Formula & Space group & Case & Method & Remark & Vibrational energy ħω of P in the fixed host (lowest of three modes) [meV] & Vibrational energy ħω of P in the fixed host (middle of three modes) [meV] & Vibrational energy ħω of P in the fixed host (highest of three modes) [meV] \\
\hline
cubic CoAl & No. 221 & one P atom captured by the Al monovacancy, P coordinated by 8 Co and 6 Al & r²SCAN & run without spin, though r2SCAN would give the crystal moments & 33 & 33 & 33 \\